Sn₂SbTe [No. 166] / r2SCAN / total magnetic moment per atom 0.0 Bohr magnetons per atom
Hf2BiS [P63/mmc], (10-11) surface / r2SCAN / electron work function 3.9 eV
Al9O12(NO2)F2 [P-1] / r2SCAN+rVV10 / K_0 80 GPa
Li₂YScSe₂S₂ [No. 166] / HSE06 / calculated direct band gap 3.08 eV
(As₂)(As₄S₄) [No. 115] / HSE06+D3 / cell volume per atom 30 Å^3/atom
Na₂SnBrCl₃ [No. 44] / r2SCAN+rVV10 / pressure coefficient of the mean refractive index 71.03 10⁻³ per GPa / largest stress-optical coefficient 120.26 per TPa / maximum M_2 (longitudinal acoustic mode) 422.24 10⁻¹⁵ s³/kg / max. Brillouin FOM (n⁷p²/ρv) 12860 10⁻⁹ m² s/kg
CaPtO₂ (calcium platinum oxide) [No. 12] / HSE06 / calculated E_g 3.2 eV
Ag₂ZnPtO₄ (silver zinc platinum oxide) [No. 13] / HSE06 / ΔE_f -0.7 eV/atom